Computed values

PBE run on Ir2Cu3Ni3 (space group P2/c), 2 + 2 superlattice finished: mean distance from Ni to its 12 nearest neighbours = 2.586 Å, mean distance from Cu to its 12 nearest neighbours = 2.602 Å